Simulation summary

Mg substituting for Ti in Ti2ZnN (P63/mmc) (1 in 16) was studied in SevenNet-l3i5 (machine-learned potential), where its ΔE_sub equals 1.64 eV.

Within HSE12s, a neutral Cr vacancy (site 3 of 3) in V3Cr5 (Cmmm) (32-atom cell) is found to have a DOS within ~0.4 eV of EF of 0.684 states/eV per atom.

Na2Li2SrP2 (R-3m) was studied in PBEsol, where its enthalpy of formation equals -0.69 eV atom⁻¹.

Within PET-OMat-S (machine-learned potential), a substitutional titanium impurity at the scandium site in ScInGaN3 (No. 164) (1 out of 8) is found to have a ΔE_sub of 0.87 eV.

a LaFe2PN(100) slab (No. 63) (3.7 Å thick) was studied in HSE06, where its DOS within ~0.2 eV of EF equals 0.363 states/eV per atom.

La2ZnPtO6 (P21/c) was studied in PBEsol, where its hole effective mass (harmonic mean over directions) equals 1.773 m_0, its arithmetic mean of the Voigt and Reuss shear moduli equals 49.38 GPa, its polycrystalline Young's modulus (Hill) equals 134.7 GPa, its Poisson's ratio (Voigt–Reuss–Hill average) equals 0.364 and its vL (polycrystal) equals 5.222 km/s.

ScNi2P2 (No. 139) was studied in PET-OMat-S (machine-learned potential), where its enthalpy of formation equals -0.95 eV atom⁻¹.

Within PBEsol, wurtzite-stannite Cu2ZnGeS4 is found to have a volume of 18.3 A^3/atom.